{"compound": "rhombohedral HfZrNi₂Sn₂", "space_group": "R3m, No. 160", "system": "+2% uniaxial strain along [0001]", "method": "DFT (PBE)", "directionally averaged hole effective mass (harmonic mean) [m₀]": 0.584, "strain-induced change in total energy [meV/atom]": 4.242, "uniaxial stress σ (positive in tension) [GPa]": 3.418}
{"compound": "orthorhombic selenium(IV) fluoride (SeF₄)", "space_group": "P2₁2₁2₁, No. 19", "method": "DFT (LDA)", "directionally averaged hole effective mass (harmonic mean) [m₀]": 1.472}
{"compound": "cubic double perovskite barium yttrium niobate", "system": "+1.5% uniaxial strain along [111]", "method": "mBJ", "remark": "doubtful", "directionally averaged hole effective mass (harmonic mean) [m₀]": 1.758}
{"compound": "BaSrZrTiO6", "space_group": "Pmm2", "system": "-0.75% uniaxial strain along [001]", "method": "vdW-DF-C09", "remark": "doubtful", "directionally averaged hole effective mass (harmonic mean) [m₀]": 1.197}
{"compound": "rhombohedral YOF", "space_group": "R-3m", "system": "-2.4% biaxial strain in the (0001) plane", "method": "DFT (PBE)", "directionally averaged hole effective mass (harmonic mean) [m₀]": 3.106}
{"compound": "monoclinic Sc₆Se₂Te₇", "space_group": "C2/m, No. 12", "method": "r2SCAN+D3(BJ)", "directionally averaged hole effective mass (harmonic mean) [m₀]": 0.317}
{"compound": "orthorhombic Ge₅Si₇", "space_group": "Pmm2, No. 25", "method": "rVV10", "directionally averaged hole effective mass (harmonic mean) [m₀]": 0.161}
{"compound": "trigonal PbZnSSe", "space_group": "P3m1, No. 156", "method": "DFT (PBEsol)", "directionally averaged hole effective mass (harmonic mean) [m₀]": 0.784}
{"compound": "hexagonal Sr₂TlAsI₂", "space_group": "P-6m2, No. 187", "method": "DFT (PBE)", "remark": "doubtful: the gap is so narrow that the bands may be inverted", "directionally averaged hole effective mass (harmonic mean) [m₀]": 0.786}
{"compound": "cubic lithium zinc phosphide (LiZnP)", "space_group": "F-43m, No. 216", "system": "-2% biaxial strain in the (001) plane", "method": "mBJ", "directionally averaged hole effective mass (harmonic mean) [m₀]": 0.309}
{"compound": "monoclinic HfTiV₂O₈", "space_group": "Cm, No. 8", "method": "DFT (PBE)", "remark": "doubtful: the gap is so narrow that the bands may be inverted", "directionally averaged hole effective mass (harmonic mean) [m₀]": 2.726}
{"compound": "BaSrHfZrO6", "space_group": "F-43m", "method": "DFT (PBE)", "remark": "doubtful", "directionally averaged hole effective mass (harmonic mean) [m₀]": 1.271}
{"compound": "rhombohedral In₂Al₅As₅Sb₂", "space_group": "R3m, No. 160", "system": "+1% biaxial strain in the (0001) plane", "method": "DFT (PBE)", "remark": "doubtful: the gap is so narrow that the bands may be inverted", "directionally averaged hole effective mass (harmonic mean) [m₀]": 0.103}
{"compound": "ScAsSe2Te", "space_group": "R3m", "method": "PBE+D3(BJ)", "remark": "doubtful: the gap is so narrow that the bands may be inverted", "directionally averaged hole effective mass (harmonic mean) [m₀]": 0.128}
{"compound": "KCuTiN2", "space_group": "P-4m2", "system": "+1% biaxial strain in the (001) plane", "method": "DFT (LDA)", "directionally averaged hole effective mass (harmonic mean) [m₀]": 1.324}
{"compound": "monoclinic Ga₂AlN₃", "space_group": "Cm, No. 8", "system": "-1.5% uniaxial strain along [100]", "method": "DFT (PBEsol)", "directionally averaged hole effective mass (harmonic mean) [m₀]": 0.562, "strain-induced change in total energy [meV/atom]": 2.297, "uniaxial stress σ (positive in tension) [GPa]": -4.319}
{"compound": "trigonal Zn₃SeTe₂", "space_group": "P3m1, No. 156", "method": "DFT (PBE)", "directionally averaged hole effective mass (harmonic mean) [m₀]": 0.177, "Voigt–Reuss–Hill shear modulus [GPa]": 23.50, "modulus of elasticity (Hill average) [GPa]": 60.35, "c11 [GPa]": 82.36, "c12 [GPa]": 30.58}
{"compound": "tetragonal TiSnSi₂O₈", "space_group": "P-4m2, No. 115", "method": "DFT (PBEsol)", "remark": "doubtful", "directionally averaged hole effective mass (harmonic mean) [m₀]": 2.032}
{"compound": "rhombohedral ordered Ga₀.₅Al₀.₅N", "space_group": "R3m, No. 160", "method": "DFT (r2SCAN)", "directionally averaged hole effective mass (harmonic mean) [m₀]": 0.530}
{"compound": "trigonal Cd₂ZnS₂Se", "space_group": "P3m1, No. 156", "system": "+2.25% biaxial strain in the (0001) plane, other dimensions held", "method": "DFT (PBE)", "directionally averaged hole effective mass (harmonic mean) [m₀]": 0.317}
{"compound": "rhombohedral ScInBi₂O₆", "space_group": "R3, No. 146", "method": "DFT (PBE)", "directionally averaged hole effective mass (harmonic mean) [m₀]": 4.341}
{"compound": "Ta3VO10", "space_group": "Pm", "system": "at 4 GPa", "method": "DFT (PBEsol)", "directionally averaged hole effective mass (harmonic mean) [m₀]": 1.883}
{"compound": "rhombohedral AlB₃N₂P₂", "space_group": "R3m, No. 160", "system": "at 6 GPa", "method": "DFT (PBE)", "directionally averaged hole effective mass (harmonic mean) [m₀]": 0.408}
{"compound": "tetragonal Pb₃S₂Se", "space_group": "I4/mmm, No. 139", "system": "+0.8% biaxial strain in the (001) plane", "method": "DFT (PBEsol)", "directionally averaged hole effective mass (harmonic mean) [m₀]": 0.142}
{"compound": "monoclinic ordered W₀.₂₅Mo₀.₇₅O₃", "space_group": "Pm, No. 6", "system": "+1.5% biaxial strain in the (001) plane", "method": "rev-vdW-DF2", "directionally averaged hole effective mass (harmonic mean) [m₀]": 1.808, "strain-induced change in total energy [meV/atom]": 4.258, "mean in-plane normal stress in the tension-positive convention [GPa]": 3.543}
{"compound": "cubic perovskite lead(II) zirconate", "method": "DFT (PBE)", "remark": "doubtful", "directionally averaged hole effective mass (harmonic mean) [m₀]": 1.638}
{"compound": "rhombohedral CdCu₃SnSiO₈", "space_group": "R3m, No. 160", "system": "-1% biaxial strain in the (0001) plane", "method": "DFT (PBEsol)", "remark": "doubtful: the gap is so narrow that the bands may be inverted", "directionally averaged hole effective mass (harmonic mean) [m₀]": 1.855}
{"compound": "half-Heusler TaFeSb", "space_group": "F-43m", "system": "+1% biaxial strain in the (001) plane, other dimensions held", "method": "DFT (PBEsol)", "directionally averaged hole effective mass (harmonic mean) [m₀]": 0.967, "strain-induced change in total energy [meV/atom]": 4.699, "mean in-plane normal stress in the tension-positive convention [GPa]": 4.433}
{"compound": "β-YPS", "space_group": "C2/m, No. 12", "system": "+1.6% biaxial strain in the (100) plane", "method": "DFT (PBE)", "remark": "doubtful", "directionally averaged hole effective mass (harmonic mean) [m₀]": 3.175}
{"compound": "Sn4S5Se3", "space_group": "Cm", "system": "+0.8% uniaxial strain along [100]", "method": "DFT (PBEsol)", "remark": "doubtful", "directionally averaged hole effective mass (harmonic mean) [m₀]": 0.557}
{"compound": "gamma-copper monoiodide", "space_group": "F-43m, No. 216", "observed": "hole mass = 1.4 m_e (γ), C11 = 45.1 GPa (sphalerite), C12 = 30.7 GPa (sphalerite)", "method": "PBE+U", "directionally averaged hole effective mass (harmonic mean) [m₀]": 0.454, "Voigt–Reuss–Hill shear modulus [GPa]": 12.62, "modulus of elasticity (Hill average) [GPa]": 33.49, "c11 [GPa]": 42.38, "c12 [GPa]": 27.31}
{"compound": "bütschliite K₂CaC₂O₆", "method": "PBE+D3", "remark": "doubtful", "directionally averaged hole effective mass (harmonic mean) [m₀]": 2.325}